monoclinic CsRbSc6In6(NO2)2F40 [Pm, no. 6] | r2SCAN | formation energy -3.1 eV/atom
rhombohedral Na2Ni3Cl8 [R-3m, no. 166] | r²SCAN+U | formation energy -1.3 eV/atom
triclinic Fe8B15C [P1, no. 1] | r2SCAN | formation energy 0.0 eV/atom
trigonal La3ScAs4 [P-3m1, no. 164] | r²SCAN+rVV10 | formation energy -1.7 eV/atom
rhombohedral Mn4Si3 [R-3, no. 148] | r2SCAN | formation energy -0.3 eV/atom
w-aluminium nitride | r2SCAN | formation energy -1.6 eV/atom; vs measured: formation enthalpy -318 kJ/mol (298.15 K)
V2NiSn6 [I4/mcm] | r2SCAN | formation energy 0.0 eV/atom
monoclinic CuSc3O6 [C2/m, no. 12] | r2SCAN | formation energy -3.0 eV/atom
orthorhombic Ba5Ti2Re2O13 [Cmcm, no. 63] | r2SCAN | formation energy -2.9 eV/atom
monoclinic FeHfZrS5 [P2/c, no. 13] | r²SCAN+rVV10 | formation energy -1.5 eV/atom
orthorhombic ordered NbAs0.5P0.5 [Pmn21, no. 31] | PBEsol | formation energy -0.8 eV/atom
LiScO2 [I41/amd] | r2SCAN | formation energy -3.3 eV/atom
Ba2Y2S5 [P21/m] | HSE06 | formation energy -2.3 eV/atom
orthorhombic Ba2WS5 [Pnma, no. 62] | r²SCAN+rVV10 | formation energy -1.6 eV/atom
tetragonal Tl2RaGeTe4 [I-42m, no. 121] | r2SCAN | formation energy -0.7 eV/atom
hexagonal Ti2Fe2GaC3 [P63/mmc, no. 194] | r2SCAN | formation energy -0.4 eV/atom